Simulation summary

With PBEsol ΔSCF on r2SCAN+rVV10 geometries, we obtain for a C atom (bonded to H, C and N; one of 2 alike) of intact adsorbed imidazole on Si(100)-(2×1) with the dangling bond of every dimer atom saturated by one Cl (coverage = 0.85/nm2) (remark: a bond of the surface opens; less sure, as electrons probably drifted into a level that the hole pulls down) a C 1s core ionization energy (relative to the vacuum level of the surface with no adsorbate, calibrated using one experimental peak) of 291.72 eV.
Calculations on NH2 on α-cristobalite SiO2(101) with 4.9 single silanols per nm² (intact molecule, surface coverage 0.61 nm^-2) with r2SCAN+rVV10 yield a surface deformation energy of 0.22 eV, a deformation energy of the adsorbate of 0.01 eV, an adsorbate-surface interaction energy E_int at the adsorbed geometry of -0.82 eV, a nonlocal correlation contribution to the adsorption energy (dispersion) of -0.07 eV, a change in zero-point energy upon adsorption of 0.10 eV and a highest adsorbate harmonic frequency of 3483 cm⁻¹.
With HSE06 on r2SCAN geometries, we obtain for an In atom (bonded to 5 O at 2.09 to 2.24 Å) in amorphous InGaZnO4 cooled from the melt at 270 K/ps (pristine, quenched model 3) (remark: such values missed their lab check, which had only other elements; a learned potential made the glass) a ¹¹⁵In nuclear quadrupole coupling constant (C_Q) of 310 MHz.
With r2SCAN on r2SCAN+rVV10 geometries, we obtain for one CO2 molecule in hydrogenated amorphous silicon carbonitride (SiCN:H) with 39% H (modelled as Si36N22C28H54) (at one cell's bottleneck, centred 1.96 Å from the nearest atom of the undisturbed glass, closest contact C to H 2.12 Å) (remark: not checked against measurements; the glass is a bond-switching model; for the intact gas, which may also react with the glass) a gas permeation barrier, taken as the maximum insertion energy along the easiest path through the glass with respect to the free gas of 0.60 eV and an overall diffusion barrier along the optimal minimum-energy path (MEP) through the glass, referenced to the lowest-energy site of 0.66 eV.
With rev-vdW-DF2, we obtain for Ru(Me-amd)2(CO)2 adsorbed on Ru(0001) precovered with 5.0 H per nm² (1.59 nm² cell, Me-amd: N,N'-dimethylacetamidinate) (remark: the search may have missed a lower arrangement of the layer) a shortest Ru(adsorbate)–Ru(surface) bond length of 2.71 Å, a minimum adsorbate–surface N–Ru distance of 2.14 Å, a minimum adsorbate–surface C–Ru distance of 2.06 Å, a minimum adsorbate–surface O–Ru distance of 2.16 Å, a longest intra-adsorbate Ru-N bond length of 2.26 Å and a longest intra-adsorbate C-N bond length of 1.48 Å.
Calculations on the etch step *MoO2 + *Cl → MoO2Cl(g) (the Mo is an adatom, and takes Cl from the terrace) on Mo(110) with a terrace Cl coverage of 3.6 nm⁻² (A = 1.12 nm² per surface cell) with r2SCAN+rVV10 yield a Mo-Cl separation at the saddle point (bond formed in the reaction) of 2.37 Å, a Mo-Cl interatomic distance at the saddle point, shorter of two bonds the reaction breaks of 4.09 Å, a Mo–Cl distance at the saddle point, longer of two bonds broken by the reaction of 5.76 Å and a lower bound on the imaginary frequency of the first-order saddle point of 75 cm⁻¹.
With DFT-LDA, we obtain for polar orthorhombic Hf0.5Zr0.5O2 whose cation sites are 6.25% La and 6.25% Sc, with 3.12% of the O sites vacant to compensate (zero pressure, single Hf14Zr14La2Sc2O62 SQS realization, uniform (no nucleation or domain walls) switching via Pbcm with through-plane O displacement past the cations) (remark: not checked against measurements; the polar phase is strongly distorted) an energy barrier to polarisation reversal, ΔEb of 164.9 meV per formula unit, an end-point energy difference of the switching path (final minus initial) at fixed dopant arrangement of 62.5 meV per formula unit and a half of the polarisation reversal 2P_s along the c-axis of 73.2 μC/cm2.
With r2SCAN + dilute-defect thermodynamics, we obtain for the point defect V_Re in Al6 Re1 [Cmcm] (remark: this method missed its lab check on diffusion in compounds) an effective formation energy at 300 °C in the stoichiometric crystal of 1.17 eV, an Arrhenius formation energy at 300 °C in Al-rich material (0.2 at.% excess Al) of 0.10 eV and an Arrhenius formation energy at 300 °C in Re-rich material (0.2 at.% excess Re) of 2.84 eV.
With RPBE//rev-vdW-DF2, we obtain for the reaction Rh(C2H4)2(Cp)* → Rh(C2H4)(Cp)* + C2H4* on Rh(111) (remark: this method puts whole depositions too far uphill) a reaction energy at infinite separation of the adsorbed species of -0.77 eV.
With harmonic transition-state theory on r2SCAN+rVV10//rev-vdW-DF2, we obtain for the reaction CH3NH2* → CH3NH* + H* on Si-terminated C54-TiSi2(111) (remark: the same calculation in rev-vdW-DF2 missed its lab check on barriers) a 200 °C forward rate constant, log10(k/s⁻¹) of 5.3, a 300 °C forward rate constant, log10(k/s⁻¹) of 6.6, a 400 °C forward rate constant, log10(k/s⁻¹) of 7.5, a base-10 logarithm of the per-site reverse rate constant in s⁻¹ at 300 °C and unit coverages of 2.3 and a log10 of the reactive uptake coefficient per gas-surface collision at T = 300 °C of -2.9.
With r2SCAN ΔSCF on r2SCAN+rVV10 geometries, we obtain for a C atom (bonded to N and 2 C; C-N 1.35 Å, C-C 1.41 to 1.43 Å) of intact adsorbed benzotriazole on clean (110) surface of RuAl (coverage = 1.00/nm2) (remark: its lab check passed, but had no case like this) a binding energy of the C 1s photoemission line (zero at the Fermi level, calibrated using one measured line) of 285.45 eV.
With optB88-vdW//rev-vdW-DF2, we obtain for BH3* dissociation to BH2* + H* on F/Ir(111) with 7.8 F atoms/nm² (lateral cell area: 1.03 nm²) (remark: not checked against measurements) a reaction energy at infinite separation of the adsorbed species of 0.17 eV.